Computed values

Formula  Symmetry  Functional  Result
tetragonal SmAu2Al2  P4/nmm  r2SCAN  density of states at the Fermi level 0.43 per eV per atom
triclinic MnC4H4O4·4H2O  P-1  r2SCAN+U+rVV10  valence band edge splitting ΔEv between spin channels 1.36 eV; width of the fully spin-polarized energy window above the CBM 0.08 eV